| crystal | case | method | remark | energy of the initial state relative to the neutral dangling bond alone and NH3 in the gas [eV] | energy of the transition state relative to the neutral dangling bond alone and NH3 in the gas [eV] | energy of the final state relative to the neutral dangling bond alone and NH3 in the gas [eV] |
|---|---|---|---|---|---|---|
| a Si dangling bond (backed by one Ge, one O and one Si) near the interface of HfO2/SiO2 on Si0.5Ge0.5(001) strained to Si | 0.7 Å into the Si0.5Ge0.5 from interface 1, the upper (001) face of Si0.5Ge0.5 against SiO2, total charge 0, reaction: Si• + NH3 → Si-NH2 + H | r²SCAN | one path at one site in one model; the released atom ends up bonded, not free; not checked against measurements | -1.89 | 0.92 | -0.64 |